Simulation summary

Q: What does PBEsol ΔSCF on r2SCAN+rVV10 geometries give for a surface O atom (bonded to H, and to C of the adsorbate; accepting an H bond from O, donating an H bond to O; 0.7 Å above the adsorbate-free surface's top heavy atom) beside reacted CF2 (turned into CHF2O (with OH from the slab, on Si)) on α-quartz SiO2(0001) with a geminal silanol density of 9.7 nm⁻² (surface concentration Γ = 0.70 nm⁻²) (remark: its lab check passed, but had no case like this; other products may be lower)?
A: The core-level O 1s binding energy (from the vacuum level of the adsorbate-free surface, calibrated to one measured line) is 539.07 eV and the core-level O 1s binding-energy shift (relative to the substrate's own line) is 1.09 eV.